DFT results

- Al<sub>2</sub>CuIr (#123), -3% biaxial strain in the (100) plane, other dimensions held: PBE (remark: doubtful) energy relative to the unstrained structure 30.91 meV per atom
- Fe<sub>2</sub>S<sub>3</sub> (#167), -1.5% uniaxial strain along [0001]: r²SCAN energy relative to the unstrained structure 1.478 meV per atom, uniaxial normal stress (compression negative) -2.601 GPa
- ScAlO3 (R32), +1.5% biaxial strain in the (11-20) plane: MACE-MPA-0+D3(BJ) (machine-learned potential) energy relative to the unstrained structure 4.817 meV per atom, mean in-plane stress σ<sub>∥</sub> (positive = tensile) 4.981 GPa
- Si<sub>3</sub>Sn (#115), +0.8% biaxial strain in the (001) plane: MACE-MPA-0 (machine-learned potential) energy relative to the unstrained structure 0.911 meV per atom, mean in-plane stress σ<sub>∥</sub> (positive = tensile) 0.757 GPa
- 4H-Ge (#194), +3.38% shear strain between [1-100] and [0001]: PET-OMat-S (machine-learned potential) energy relative to the unstrained structure 2.997 meV per atom, shear stress component 1.203 GPa
- tausonite (TiSrO<sub>3</sub>), +1.5% uniaxial strain along [111], other dimensions held: SevenNet-l3i5 (machine-learned potential) energy relative to the unstrained structure 2.498 meV per atom, uniaxial normal stress (compression negative) 4.303 GPa
- Ga<sub>8</sub>PAs<sub>6</sub>Sb (#25), -1% biaxial strain in the (001) plane: GFN1-xTB (tight binding) energy relative to the unstrained structure 1.300 meV per atom, mean in-plane stress σ<sub>∥</sub> (positive = tensile) -0.862 GPa
- LaSb5O12 (R-3m), +2.4% biaxial strain in the (0001) plane, other dimensions held: PBEsol energy relative to the unstrained structure 12.49 meV per atom, mean in-plane stress σ<sub>∥</sub> (positive = tensile) 5.689 GPa